r2SCAN+rVV10 predicts that AsO$_2$ in #62 has a lattice thermal conductivity along the a axis at 300 K from the Boltzmann transport equation with r2SCAN of 1.83 W m⁻¹ K⁻¹, a b-axis κ$_l$ at T = 300 K obtained by solving the BTE with the r²SCAN functional of 4.12 W m⁻¹ K⁻¹, a lattice contribution to the c-axis thermal conductivity at 300 K from Boltzmann transport theory at the r2SCAN level of 1.97 W m⁻¹ K⁻¹, a phonon mean free path at which the normalized cumulative κ$_L$ reaches 0.5 (BTE with r2SCAN, T = 300 K) of 9.6 nm, a κ$_L$ (avg., isotopically pure, 300 K, r2SCAN-BTE) of 2.65 W m⁻¹ K⁻¹ and a four-phonon scattering fraction for heat-carrying modes at 300 K from the Boltzmann transport equation with r2SCAN of 16.5 %.

r²SCAN gives Hg$_2$As$_3$P in #5 a lattice thermal conductivity along the a axis at 300 K from the Boltzmann transport equation with r2SCAN of 2.29 W m⁻¹ K⁻¹, a b-axis κ$_l$ at T = 300 K obtained by solving the BTE with the r²SCAN functional of 1.28 W m⁻¹ K⁻¹, a lattice contribution to the c-axis thermal conductivity at 300 K from Boltzmann transport theory at the r2SCAN level of 1.81 W m⁻¹ K⁻¹, a phonon mean free path at which the normalized cumulative κ$_L$ reaches 0.5 (BTE with r2SCAN, T = 300 K) of 27.1 nm, a κ$_L$ (avg., isotopically pure, 300 K, r2SCAN-BTE) of 1.60 W m⁻¹ K⁻¹ and a four-phonon scattering fraction for heat-carrying modes at 300 K from the Boltzmann transport equation with r2SCAN of 16.0 %.

r²SCAN predicts that NaNbO$_2$ in #194 has a lattice thermal conductivity along the a axis at 300 K from the Boltzmann transport equation with r2SCAN of 41.56 W m⁻¹ K⁻¹, a b-axis κ$_l$ at T = 300 K obtained by solving the BTE with the r²SCAN functional of 41.56 W m⁻¹ K⁻¹, a lattice contribution to the c-axis thermal conductivity at 300 K from Boltzmann transport theory at the r2SCAN level of 8.68 W m⁻¹ K⁻¹, a phonon mean free path at which the normalized cumulative κ$_L$ reaches 0.5 (BTE with r2SCAN, T = 300 K) of 40.9 nm, a κ$_L$ (avg., isotopically pure, 300 K, r2SCAN-BTE) of 30.62 W m⁻¹ K⁻¹ and a four-phonon scattering fraction for heat-carrying modes at 300 K from the Boltzmann transport equation with r2SCAN of 6.0 %.

r2SCAN+rVV10 gives Mg$_3$CdPo$_4$ in #121 a lattice thermal conductivity along the a axis at 300 K from the Boltzmann transport equation with r2SCAN of 3.01 W m⁻¹ K⁻¹, a b-axis κ$_l$ at T = 300 K obtained by solving the BTE with the r²SCAN functional of 3.01 W m⁻¹ K⁻¹, a lattice contribution to the c-axis thermal conductivity at 300 K from Boltzmann transport theory at the r2SCAN level of 2.99 W m⁻¹ K⁻¹, a phonon mean free path at which the normalized cumulative κ$_L$ reaches 0.5 (BTE with r2SCAN, T = 300 K) of 154.8 nm, a κ$_L$ (avg., isotopically pure, 300 K, r2SCAN-BTE) of 3.02 W m⁻¹ K⁻¹ and a four-phonon contribution to the total scattering rate of heat-carrying phonons at 300 K (dispersion-corrected r2SCAN) of 29 %.

r2SCAN+rVV10 gives NbSeBr$_3$ in #13 a lattice thermal conductivity along the a axis at 300 K from the Boltzmann transport equation with r2SCAN of 0.78 W m⁻¹ K⁻¹, a b-axis κ$_l$ at T = 300 K obtained by solving the BTE with the r²SCAN functional of 0.41 W m⁻¹ K⁻¹, a lattice contribution to the c-axis thermal conductivity at 300 K from Boltzmann transport theory at the r2SCAN level of 1.64 W m⁻¹ K⁻¹, a phonon mean free path at which the normalized cumulative κ$_L$ reaches 0.5 (BTE with r2SCAN, T = 300 K) of 19.9 nm, a κ$_L$ (avg., isotopically pure, 300 K, r2SCAN-BTE) of 0.93 W m⁻¹ K⁻¹ and a four-phonon scattering fraction for heat-carrying modes at 300 K from the Boltzmann transport equation with r2SCAN of 10.0 %.

r²SCAN gives GeSi in P21 a lattice thermal conductivity along the a axis at 300 K from the Boltzmann transport equation with r2SCAN of 33.32 W m⁻¹ K⁻¹, a b-axis κ$_l$ at T = 300 K obtained by solving the BTE with the r²SCAN functional of 34.69 W m⁻¹ K⁻¹, a lattice contribution to the c-axis thermal conductivity at 300 K from Boltzmann transport theory at the r2SCAN level of 32.18 W m⁻¹ K⁻¹, a phonon mean free path at which the normalized cumulative κ$_L$ reaches 0.5 (BTE with r2SCAN, T = 300 K) of 755.5 nm, a κ$_L$ (avg., isotopically pure, 300 K, r2SCAN-BTE) of 36.19 W m⁻¹ K⁻¹ and a four-phonon scattering fraction for heat-carrying modes at 300 K from the Boltzmann transport equation with r2SCAN of 4.9 %.

r²SCAN predicts that GaAl3N4 in Cm has a lattice thermal conductivity along the a axis at 300 K from the Boltzmann transport equation with r2SCAN of 126.48 W m⁻¹ K⁻¹, a b-axis κ$_l$ at T = 300 K obtained by solving the BTE with the r²SCAN functional of 173.15 W m⁻¹ K⁻¹, a lattice contribution to the c-axis thermal conductivity at 300 K from Boltzmann transport theory at the r2SCAN level of 140.45 W m⁻¹ K⁻¹, a phonon mean free path at which the normalized cumulative κ$_L$ reaches 0.5 (BTE with r2SCAN, T = 300 K) of 569.5 nm, a κ$_L$ (avg., isotopically pure, 300 K, r2SCAN-BTE) of 150.92 W m⁻¹ K⁻¹ and a four-phonon scattering fraction for heat-carrying modes at 300 K from the Boltzmann transport equation with r2SCAN of 1.9 %.

r²SCAN predicts that Sc2(CN2)3 in R-3c has a lattice thermal conductivity along the a axis at 300 K from the Boltzmann transport equation with r2SCAN of 4.06 W m⁻¹ K⁻¹, a b-axis κ$_l$ at T = 300 K obtained by solving the BTE with the r²SCAN functional of 4.06 W m⁻¹ K⁻¹, a lattice contribution to the c-axis thermal conductivity at 300 K from Boltzmann transport theory at the r2SCAN level of 6.68 W m⁻¹ K⁻¹, a phonon mean free path at which the normalized cumulative κ$_L$ reaches 0.5 (BTE with r2SCAN, T = 300 K) of 15.7 nm, a κ$_L$ (avg., isotopically pure, 300 K, r2SCAN-BTE) of 4.94 W m⁻¹ K⁻¹ and a four-phonon scattering fraction for heat-carrying modes at 300 K from the Boltzmann transport equation with r2SCAN of 36.5 %.

r2SCAN+rVV10 predicts that MgAl$_2$Te$_4$ in #82 has a lattice thermal conductivity along the a axis at 300 K from the Boltzmann transport equation with r2SCAN of 4.62 W m⁻¹ K⁻¹, a b-axis κ$_l$ at T = 300 K obtained by solving the BTE with the r²SCAN functional of 4.62 W m⁻¹ K⁻¹, a lattice contribution to the c-axis thermal conductivity at 300 K from Boltzmann transport theory at the r2SCAN level of 6.09 W m⁻¹ K⁻¹, a phonon mean free path at which the normalized cumulative κ$_L$ reaches 0.5 (BTE with r2SCAN, T = 300 K) of 75.0 nm, a κ$_L$ (avg., isotopically pure, 300 K, r2SCAN-BTE) of 5.27 W m⁻¹ K⁻¹ and a four-phonon scattering fraction for heat-carrying modes at 300 K from the Boltzmann transport equation with r2SCAN of 9.0 %.

r²SCAN predicts that Na$_6$LaSb$_3$ in #166 has a lattice thermal conductivity along the a axis at 300 K from the Boltzmann transport equation with r2SCAN of 0.81 W m⁻¹ K⁻¹, a b-axis κ$_l$ at T = 300 K obtained by solving the BTE with the r²SCAN functional of 0.81 W m⁻¹ K⁻¹, a lattice contribution to the c-axis thermal conductivity at 300 K from Boltzmann transport theory at the r2SCAN level of 0.62 W m⁻¹ K⁻¹, a phonon mean free path at which the normalized cumulative κ$_L$ reaches 0.5 (BTE with r2SCAN, T = 300 K) of 4.8 nm, a κ$_L$ (avg., isotopically pure, 300 K, r2SCAN-BTE) of 0.75 W m⁻¹ K⁻¹ and a four-phonon scattering fraction for heat-carrying modes at 300 K from the Boltzmann transport equation with r2SCAN of 23.0 %.

r²SCAN gives kesterite-type copper zinc germanium sulfide a lattice thermal conductivity along the a axis at 300 K from the Boltzmann transport equation with r2SCAN of 8.24 W m⁻¹ K⁻¹, a b-axis κ$_l$ at T = 300 K obtained by solving the BTE with the r²SCAN functional of 8.24 W m⁻¹ K⁻¹, a lattice contribution to the c-axis thermal conductivity at 300 K from Boltzmann transport theory at the r2SCAN level of 8.21 W m⁻¹ K⁻¹, a phonon mean free path at which the normalized cumulative κ$_L$ reaches 0.5 (BTE with r2SCAN, T = 300 K) of 156.4 nm, a κ$_L$ (avg., isotopically pure, 300 K, r2SCAN-BTE) of 8.31 W m⁻¹ K⁻¹ and a four-phonon scattering fraction for heat-carrying modes at 300 K from the Boltzmann transport equation with r2SCAN of 13.0 %.

r²SCAN gives Cs$_2$CuVTe$_3$S in #2 a lattice thermal conductivity along the a axis at 300 K from the Boltzmann transport equation with r2SCAN of 0.37 W m⁻¹ K⁻¹, a b-axis κ$_l$ at T = 300 K obtained by solving the BTE with the r²SCAN functional of 0.21 W m⁻¹ K⁻¹, a lattice contribution to the c-axis thermal conductivity at 300 K from Boltzmann transport theory at the r2SCAN level of 0.16 W m⁻¹ K⁻¹, a phonon mean free path at which the normalized cumulative κ$_L$ reaches 0.5 (BTE with r2SCAN, T = 300 K) of 2.9 nm, a κ$_L$ (avg., isotopically pure, 300 K, r2SCAN-BTE) of 0.24 W m⁻¹ K⁻¹ and a four-phonon scattering fraction for heat-carrying modes at 300 K from the Boltzmann transport equation with r2SCAN of 16.5 %.

r2SCAN+rVV10 predicts that CsRbCdSiSe$_4$ in #15 has a lattice thermal conductivity along the a axis at 300 K from the Boltzmann transport equation with r2SCAN of 0.41 W m⁻¹ K⁻¹, a b-axis κ$_l$ at T = 300 K obtained by solving the BTE with the r²SCAN functional of 0.41 W m⁻¹ K⁻¹, a lattice contribution to the c-axis thermal conductivity at 300 K from Boltzmann transport theory at the r2SCAN level of 0.28 W m⁻¹ K⁻¹, a phonon mean free path at which the normalized cumulative κ$_L$ reaches 0.5 (BTE with r2SCAN, T = 300 K) of 23.0 nm, a κ$_L$ (avg., isotopically pure, 300 K, r2SCAN-BTE) of 0.37 W m⁻¹ K⁻¹ and a four-phonon scattering fraction for heat-carrying modes at 300 K from the Boltzmann transport equation with r2SCAN of 14.5 %.

r2SCAN+rVV10 gives CdSb$_2$ in #92 a lattice thermal conductivity along the a axis at 300 K from the Boltzmann transport equation with r2SCAN of 2.72 W m⁻¹ K⁻¹, a b-axis κ$_l$ at T = 300 K obtained by solving the BTE with the r²SCAN functional of 2.72 W m⁻¹ K⁻¹, a lattice contribution to the c-axis thermal conductivity at 300 K from Boltzmann transport theory at the r2SCAN level of 2.21 W m⁻¹ K⁻¹, a phonon mean free path at which the normalized cumulative κ$_L$ reaches 0.5 (BTE with r2SCAN, T = 300 K) of 140.3 nm, a κ$_L$ (avg., isotopically pure, 300 K, r2SCAN-BTE) of 2.57 W m⁻¹ K⁻¹ and a four-phonon scattering fraction for heat-carrying modes at 300 K from the Boltzmann transport equation with r2SCAN of 13.0 %.

r2SCAN+rVV10 predicts that CdGa$_2$SnAs$_4$ in #121 has a lattice thermal conductivity along the a axis at 300 K from the Boltzmann transport equation with r2SCAN of 12.26 W m⁻¹ K⁻¹, a b-axis κ$_l$ at T = 300 K obtained by solving the BTE with the r²SCAN functional of 12.26 W m⁻¹ K⁻¹, a lattice contribution to the c-axis thermal conductivity at 300 K from Boltzmann transport theory at the r2SCAN level of 10.79 W m⁻¹ K⁻¹, a phonon mean free path at which the normalized cumulative κ$_L$ reaches 0.5 (BTE with r2SCAN, T = 300 K) of 201.0 nm, a κ$_L$ (avg., isotopically pure, 300 K, r2SCAN-BTE) of 11.99 W m⁻¹ K⁻¹ and a four-phonon scattering fraction for heat-carrying modes at 300 K from the Boltzmann transport equation with r2SCAN of 11.9 %.

r²SCAN gives Ca6CBi2 in P-3m1 (remark: without scattering by electrons) a lattice thermal conductivity along the a axis at 300 K from the Boltzmann transport equation with r2SCAN of 1.31 W m⁻¹ K⁻¹, a b-axis κ$_l$ at T = 300 K obtained by solving the BTE with the r²SCAN functional of 1.31 W m⁻¹ K⁻¹, a lattice contribution to the c-axis thermal conductivity at 300 K from Boltzmann transport theory at the r2SCAN level of 2.42 W m⁻¹ K⁻¹, a κ$_L$ (avg., isotopically pure, 300 K, r2SCAN-BTE) of 1.70 W m⁻¹ K⁻¹ and a r2SCAN Boltzmann-transport lattice thermal conductivity κ$_l$ along the best-conducting direction at 300 K of 2.42 W m⁻¹ K⁻¹.

r²SCAN predicts that Al$_6$TeO$_{12}$ in #2 has a lattice thermal conductivity along the a axis at 300 K from the Boltzmann transport equation with r2SCAN of 15.92 W m⁻¹ K⁻¹, a b-axis κ$_l$ at T = 300 K obtained by solving the BTE with the r²SCAN functional of 21.12 W m⁻¹ K⁻¹, a lattice contribution to the c-axis thermal conductivity at 300 K from Boltzmann transport theory at the r2SCAN level of 12.57 W m⁻¹ K⁻¹, a phonon mean free path at which the normalized cumulative κ$_L$ reaches 0.5 (BTE with r2SCAN, T = 300 K) of 78.2 nm, a κ$_L$ (avg., isotopically pure, 300 K, r2SCAN-BTE) of 15.99 W m⁻¹ K⁻¹ and a four-phonon scattering fraction for heat-carrying modes at 300 K from the Boltzmann transport equation with r2SCAN of 2.0 %.

r2SCAN+D4 predicts that Ge$_2$SeS in #26 has a lattice thermal conductivity along the a axis at 300 K from the Boltzmann transport equation with r2SCAN of 9.67 W m⁻¹ K⁻¹, a b-axis κ$_l$ at T = 300 K obtained by solving the BTE with the r²SCAN functional of 3.47 W m⁻¹ K⁻¹, a lattice contribution to the c-axis thermal conductivity at 300 K from Boltzmann transport theory at the r2SCAN level of 1.62 W m⁻¹ K⁻¹, a four-phonon scattering fraction for heat-carrying modes at 300 K from the Boltzmann transport equation with r2SCAN of 11.0 %, a phonon mean free path at which the normalized cumulative κ$_L$ reaches 0.5 (BTE with r2SCAN, T = 300 K) of 29.5 nm and a κ$_L$ (avg., isotopically pure, 300 K, r2SCAN-BTE) of 5.15 W m⁻¹ K⁻¹.

r2SCAN+rVV10 predicts that MgBe$_2$Te$_3$ in #9 has a lattice thermal conductivity along the a axis at 300 K from the Boltzmann transport equation with r2SCAN of 16.02 W m⁻¹ K⁻¹, a b-axis κ$_l$ at T = 300 K obtained by solving the BTE with the r²SCAN functional of 14.66 W m⁻¹ K⁻¹, a lattice contribution to the c-axis thermal conductivity at 300 K from Boltzmann transport theory at the r2SCAN level of 15.77 W m⁻¹ K⁻¹, a phonon mean free path at which the normalized cumulative κ$_L$ reaches 0.5 (BTE with r2SCAN, T = 300 K) of 127.9 nm, a κ$_L$ (avg., isotopically pure, 300 K, r2SCAN-BTE) of 17.57 W m⁻¹ K⁻¹ and a four-phonon scattering fraction for heat-carrying modes at 300 K from the Boltzmann transport equation with r2SCAN of 10.0 %.

r²SCAN gives alpha-Al2S3 in P61 a lattice thermal conductivity along the a axis at 300 K from the Boltzmann transport equation with r2SCAN of 8.17 W m⁻¹ K⁻¹, a b-axis κ$_l$ at T = 300 K obtained by solving the BTE with the r²SCAN functional of 8.17 W m⁻¹ K⁻¹, a lattice contribution to the c-axis thermal conductivity at 300 K from Boltzmann transport theory at the r2SCAN level of 6.87 W m⁻¹ K⁻¹, a phonon mean free path at which the normalized cumulative κ$_L$ reaches 0.5 (BTE with r2SCAN, T = 300 K) of 104.7 nm, a κ$_L$ (avg., isotopically pure, 300 K, r2SCAN-BTE) of 7.86 W m⁻¹ K⁻¹ and a four-phonon scattering fraction for heat-carrying modes at 300 K from the Boltzmann transport equation with r2SCAN of 9.1 %.

r²SCAN gives SrZnO2 in Pnma a lattice thermal conductivity along the a axis at 300 K from the Boltzmann transport equation with r2SCAN of 5.28 W m⁻¹ K⁻¹, a b-axis κ$_l$ at T = 300 K obtained by solving the BTE with the r²SCAN functional of 6.47 W m⁻¹ K⁻¹, a lattice contribution to the c-axis thermal conductivity at 300 K from Boltzmann transport theory at the r2SCAN level of 3.90 W m⁻¹ K⁻¹, a phonon mean free path at which the normalized cumulative κ$_L$ reaches 0.5 (BTE with r2SCAN, T = 300 K) of 24.9 nm, a κ$_L$ (avg., isotopically pure, 300 K, r2SCAN-BTE) of 5.27 W m⁻¹ K⁻¹ and a four-phonon scattering fraction for heat-carrying modes at 300 K from the Boltzmann transport equation with r2SCAN of 5.8 %.

r²SCAN predicts that Tm6SeO12 in R-3 has a lattice thermal conductivity along the a axis at 300 K from the Boltzmann transport equation with r2SCAN of 5.45 W m⁻¹ K⁻¹, a b-axis κ$_l$ at T = 300 K obtained by solving the BTE with the r²SCAN functional of 5.45 W m⁻¹ K⁻¹, a lattice contribution to the c-axis thermal conductivity at 300 K from Boltzmann transport theory at the r2SCAN level of 6.24 W m⁻¹ K⁻¹, a phonon mean free path at which the normalized cumulative κ$_L$ reaches 0.5 (BTE with r2SCAN, T = 300 K) of 72.8 nm, a κ$_L$ (avg., isotopically pure, 300 K, r2SCAN-BTE) of 5.72 W m⁻¹ K⁻¹ and a four-phonon scattering fraction for heat-carrying modes at 300 K from the Boltzmann transport equation with r2SCAN of 5.0 %.

r²SCAN gives ScSbO$_4$ in #13 a lattice thermal conductivity along the a axis at 300 K from the Boltzmann transport equation with r2SCAN of 15.14 W m⁻¹ K⁻¹, a b-axis κ$_l$ at T = 300 K obtained by solving the BTE with the r²SCAN functional of 14.47 W m⁻¹ K⁻¹, a lattice contribution to the c-axis thermal conductivity at 300 K from Boltzmann transport theory at the r2SCAN level of 18.07 W m⁻¹ K⁻¹, a phonon mean free path at which the normalized cumulative κ$_L$ reaches 0.5 (BTE with r2SCAN, T = 300 K) of 60.4 nm, a κ$_L$ (avg., isotopically pure, 300 K, r2SCAN-BTE) of 15.95 W m⁻¹ K⁻¹ and a four-phonon scattering fraction for heat-carrying modes at 300 K from the Boltzmann transport equation with r2SCAN of 2.3 %.

r2SCAN+rVV10 predicts that NiPtS$_2$Cl$_2$ in #166 (remark: without scattering by spins) has a lattice thermal conductivity along the a axis at 300 K from the Boltzmann transport equation with r2SCAN of 42.38 W m⁻¹ K⁻¹, a b-axis κ$_l$ at T = 300 K obtained by solving the BTE with the r²SCAN functional of 42.38 W m⁻¹ K⁻¹, a lattice contribution to the c-axis thermal conductivity at 300 K from Boltzmann transport theory at the r2SCAN level of 1.01 W m⁻¹ K⁻¹, a κ$_L$ (avg., isotopically pure, 300 K, r2SCAN-BTE) of 29.71 W m⁻¹ K⁻¹ and a largest principal value of the lattice thermal conductivity tensor at 300 K from r²SCAN with van der Waals interactions of 42.4 W m⁻¹ K⁻¹.

r²SCAN gives Y$_2$WO$_6$ in #19 a lattice thermal conductivity along the a axis at 300 K from the Boltzmann transport equation with r2SCAN of 3.39 W m⁻¹ K⁻¹, a b-axis κ$_l$ at T = 300 K obtained by solving the BTE with the r²SCAN functional of 3.31 W m⁻¹ K⁻¹, a lattice contribution to the c-axis thermal conductivity at 300 K from Boltzmann transport theory at the r2SCAN level of 3.34 W m⁻¹ K⁻¹, a phonon mean free path at which the normalized cumulative κ$_L$ reaches 0.5 (BTE with r2SCAN, T = 300 K) of 48.0 nm, a κ$_L$ (avg., isotopically pure, 300 K, r2SCAN-BTE) of 3.36 W m⁻¹ K⁻¹ and a four-phonon scattering fraction for heat-carrying modes at 300 K from the Boltzmann transport equation with r2SCAN of 3.5 %.

r2SCAN+rVV10 gives LiY$_3$MgAs$_4$ in #10 (remark: without scattering by electrons) a lattice thermal conductivity along the a axis at 300 K from the Boltzmann transport equation with r2SCAN of 10.23 W m⁻¹ K⁻¹, a b-axis κ$_l$ at T = 300 K obtained by solving the BTE with the r²SCAN functional of 11.65 W m⁻¹ K⁻¹, a lattice contribution to the c-axis thermal conductivity at 300 K from Boltzmann transport theory at the r2SCAN level of 7.56 W m⁻¹ K⁻¹, a κ$_L$ (avg., isotopically pure, 300 K, r2SCAN-BTE) of 9.86 W m⁻¹ K⁻¹ and a r2SCAN Boltzmann-transport lattice thermal conductivity κ$_l$ along the best-conducting direction at 300 K of 11.65 W m⁻¹ K⁻¹.

r²SCAN gives ZnCo$_2$O$_4$ in #10 a lattice thermal conductivity along the a axis at 300 K from the Boltzmann transport equation with r2SCAN of 12.24 W m⁻¹ K⁻¹, a b-axis κ$_l$ at T = 300 K obtained by solving the BTE with the r²SCAN functional of 16.41 W m⁻¹ K⁻¹, a lattice contribution to the c-axis thermal conductivity at 300 K from Boltzmann transport theory at the r2SCAN level of 5.19 W m⁻¹ K⁻¹, a phonon mean free path at which the normalized cumulative κ$_L$ reaches 0.5 (BTE with r2SCAN, T = 300 K) of 8.2 nm, a κ$_L$ (avg., isotopically pure, 300 K, r2SCAN-BTE) of 11.01 W m⁻¹ K⁻¹ and a four-phonon scattering fraction for heat-carrying modes at 300 K from the Boltzmann transport equation with r2SCAN of 17.7 %.

r²SCAN predicts that HfSnO$_4$ in #47 has a lattice thermal conductivity along the a axis at 300 K from the Boltzmann transport equation with r2SCAN of 20.56 W m⁻¹ K⁻¹, a b-axis κ$_l$ at T = 300 K obtained by solving the BTE with the r²SCAN functional of 23.00 W m⁻¹ K⁻¹, a lattice contribution to the c-axis thermal conductivity at 300 K from Boltzmann transport theory at the r2SCAN level of 36.31 W m⁻¹ K⁻¹, a phonon mean free path at which the normalized cumulative κ$_L$ reaches 0.5 (BTE with r2SCAN, T = 300 K) of 52.3 nm, a κ$_L$ (avg., isotopically pure, 300 K, r2SCAN-BTE) of 27.18 W m⁻¹ K⁻¹ and a four-phonon scattering fraction for heat-carrying modes at 300 K from the Boltzmann transport equation with r2SCAN of 4.4 %.

r²SCAN gives GdZnPO in #166 (remark: without scattering by spins) a lattice thermal conductivity along the a axis at 300 K from the Boltzmann transport equation with r2SCAN of 9.87 W m⁻¹ K⁻¹, a b-axis κ$_l$ at T = 300 K obtained by solving the BTE with the r²SCAN functional of 9.87 W m⁻¹ K⁻¹, a lattice contribution to the c-axis thermal conductivity at 300 K from Boltzmann transport theory at the r2SCAN level of 5.02 W m⁻¹ K⁻¹, a κ$_L$ (avg., isotopically pure, 300 K, r2SCAN-BTE) of 8.45 W m⁻¹ K⁻¹ and a r2SCAN Boltzmann-transport lattice thermal conductivity κ$_l$ along the best-conducting direction at 300 K of 9.87 W m⁻¹ K⁻¹.

r2SCAN+rVV10 gives Tl$_2$In$_{10}$Sn$_3$Te$_{19}$ in #5 a lattice thermal conductivity along the a axis at 300 K from the Boltzmann transport equation with r2SCAN of 0.29 W m⁻¹ K⁻¹, a b-axis κ$_l$ at T = 300 K obtained by solving the BTE with the r²SCAN functional of 0.24 W m⁻¹ K⁻¹, a lattice contribution to the c-axis thermal conductivity at 300 K from Boltzmann transport theory at the r2SCAN level of 0.22 W m⁻¹ K⁻¹, a phonon mean free path at which the normalized cumulative κ$_L$ reaches 0.5 (BTE with r2SCAN, T = 300 K) of 25.7 nm, a κ$_L$ (avg., isotopically pure, 300 K, r2SCAN-BTE) of 0.25 W m⁻¹ K⁻¹ and a four-phonon scattering fraction for heat-carrying modes at 300 K from the Boltzmann transport equation with r2SCAN of 17.2 %.

r2SCAN+rVV10 gives HgTe$_6$ in #5 a lattice thermal conductivity along the a axis at 300 K from the Boltzmann transport equation with r2SCAN of 0.56 W m⁻¹ K⁻¹, a b-axis κ$_l$ at T = 300 K obtained by solving the BTE with the r²SCAN functional of 0.48 W m⁻¹ K⁻¹, a lattice contribution to the c-axis thermal conductivity at 300 K from Boltzmann transport theory at the r2SCAN level of 0.66 W m⁻¹ K⁻¹, a phonon mean free path at which the normalized cumulative κ$_L$ reaches 0.5 (BTE with r2SCAN, T = 300 K) of 17.8 nm, a κ$_L$ (avg., isotopically pure, 300 K, r2SCAN-BTE) of 0.57 W m⁻¹ K⁻¹ and a four-phonon scattering fraction for heat-carrying modes at 300 K from the Boltzmann transport equation with r2SCAN of 19.2 %.

r²SCAN predicts that In2AsP in Pna21 has a lattice thermal conductivity along the a axis at 300 K from the Boltzmann transport equation with r2SCAN of 37.13 W m⁻¹ K⁻¹, a b-axis κ$_l$ at T = 300 K obtained by solving the BTE with the r²SCAN functional of 32.93 W m⁻¹ K⁻¹, a lattice contribution to the c-axis thermal conductivity at 300 K from Boltzmann transport theory at the r2SCAN level of 36.36 W m⁻¹ K⁻¹, a phonon mean free path at which the normalized cumulative κ$_L$ reaches 0.5 (BTE with r2SCAN, T = 300 K) of 1105.3 nm, a κ$_L$ (avg., isotopically pure, 300 K, r2SCAN-BTE) of 35.57 W m⁻¹ K⁻¹ and a 4ph share of heat-carrying phonon scattering at T = 300 K in r2SCAN of 29 %.